Computed values

| Crystal | Symmetry | System | Method | Remark | Result |
|---|---|---|---|---|---|
| NbO-type tungsten mononitride | - | (1 0 0) surface plane | RPBE | - | E_ads(H) from RPBE -0.17 eV; OH adsorption energy (RPBE) -0.54 eV; ΔE(*H) − ΔE(*OH) (GGA-RPBE) 0.37 eV |
| tetragonal RhSrGe3 | #129 | (0 0 1) surface plane | RPBE | relaxed again to a c axis 7% longer than its try's | E_ads(H) from RPBE -0.12 eV |
| orthorhombic Ga5InPt6 | #59 | (0 0 1) surface plane | RPBE | - | E_ads(H) from RPBE -0.10 eV; E_ads(S) from RPBE 0.26 eV; ΔE_H* − ΔE_S* (RPBE) -0.36 eV |
| rhombohedral Be17Ta2 | #166 | (0001) surface plane | RPBE | - | E_ads(H) from RPBE -0.68 eV; E_ads(N) from RPBE -2.14 eV; ΔE_H* − ΔE_N* (RPBE) 1.46 eV |
| trigonal V7TaTi6S26 | #147 | (0001) surface plane | RPBE | - | E_ads(H) from RPBE -0.52 eV |
| cubic TaTi6MgN8 | #225 | (1 0 0) surface plane, slab: large | RPBE | - | E_ads(H) from RPBE 0.01 eV |
| rhombohedral Cr4LiN5 | #166 | (10-110) surface plane | RPBE | - | E_ads(H) from RPBE -0.37 eV; E_ads(Cl) from RPBE -0.78 eV; ΔE_H* − ΔE_Cl* (RPBE) 0.42 eV |
| rock salt stannous selenide | #225 | (1 1 0) surface plane | RPBE | - | E_ads(H) from RPBE 1.26 eV |
| tetragonal Sc2CO | #141 | - | RPBE | - | E_ads(H) from RPBE -0.63 eV; E_ads(O) from RPBE -0.56 eV |
| orthorhombic CuPtNa | #74 | (0 1 1) surface plane | RPBE | - | E_ads(H) from RPBE -0.54 eV; OH adsorption energy (RPBE) -0.35 eV; ΔE(*H) − ΔE(*OH) (GGA-RPBE) -0.19 eV |
| Ni4CdGa3Pb | P4/nmm | (001) surface, slab: large | RPBE | relaxed again to a volume 10% larger than its try's | E_ads(H) from RPBE 0.65 eV |
| rhombohedral Cu12SbAs3 | #161 | (10-11) surface plane | RPBE | - | E_ads(H) from RPBE -0.25 eV; CH3 adsorption energy (RPBE) 0.77 eV; ΔE(*H) − ΔE(*CH3) (GGA-RPBE) -1.02 eV |
| cubic Ta3TiC4 | #221 | (1 0 0) surface plane | RPBE | - | E_ads(H) from RPBE 0.23 eV |
| Cd2Cr3IrS8 | Pmma | (110) surface | RPBE | - | E_ads(H) from RPBE -0.03 eV |
| Hf2ZnGa3 | Cmmm | (311) surface, slab: large | RPBE | - | E_ads(H) from RPBE -0.47 eV |
| arsenopyrite-type RuSbTe | #14 | (1 0 0) surface plane | RPBE | - | E_ads(H) from RPBE 0.15 eV |